First-principles data

Compound & Space group & Case & Functional & Remark & Result & measured \\
\hline
TiNbC2 & #166 & (10-10)-oriented surface, slab thickness = 4.5 Å & GGA-PBEsol & - & surface energy 4.27 J/m2 & - \\
Hf6ZrInN8 & #225 & - & GGA-PBE & doubtful: it includes the strain energy of another functional's geometry & energy of mixing from Hf3ZrN4 and Hf3InN4 in the Pm-3m structure 30.10 meV/atom & - \\
BeCdSi2P4 & #82 & neutral Be monovacancy (VBe), 32 atoms per supercell, pure elements as reference & SevenNet-0 (machine-learned potential) & - & defect formation energy 1.78 eV & - \\
AgCuIn4 & #97 & neutral Cu on the In site (CuIn), calculated in a cell of 24 atoms & LDA & - & density of states within about 0.4 eV of the Fermi level 0.405 states/eV per atom & - \\
hexagonal close-packed Ti & - & (10-10)-oriented surface, slab thickness = 5.0 Å & GGA-PBEsol & - & density of states within about 0.2 eV of the Fermi level 1.998 states/eV per atom & - \\
CoPd2Ni & Pmm2 & Fe substituting for Co, 25% Fe & GGA-PBE & - & density of states within about 0.4 eV of the Fermi level 1.125 states/eV per atom; spin polarisation near the Fermi level -59.55 %; net spin moment of the cell 13.54 μB; largest spin moment on one atom 2.996 μB & - \\
GeSiCSn & #160 & Ga substituting for Ge (GaGe) (3-fold site), 1-in-8 replacement & LDA & - & density of states within about 0.4 eV of the Fermi level 0.206 states/eV per atom & - \\
Mo3SSe5 & Cm & sheet, 2 layers & HSE06@PBE & doubtful & ionization energy 4.98 eV & - \\
Pb5S3SeTe & #160 & (11-20)-oriented surface, slab thickness = 6.4 Å & LDA & - & ionization energy 4.76 eV & - \\
ordered Zn0.75Cd0.25O & #221 & - & GGA-PBE & - & density of states within about 0.4 eV of the Fermi level 0.032 states/eV per atom; shear modulus (Hill average) 54.11 GPa; Young's modulus (Hill average) 145.1 GPa; highest zone-centre vibration of the computed cell 507.8 cm⁻¹; Poisson's ratio (Hill average) 0.341; longitudinal speed of sound in a polycrystal 5.706 km/s & - \\
InGaNAs & #160 & -1% biaxial strain in the (0001) plane, indexed on the ordered cell & GGA-PBE & - & density of states within about 0.4 eV of the Fermi level 0.093 states/eV per atom & - \\
cubic SrSnO3 & - & - & LDA & - & calculated band gap 1.65 eV & SrSnO3 (Pnma): optical gap = 3.88 eV (298 K, direct allowed transition, undoped, UV-visible absorption) \\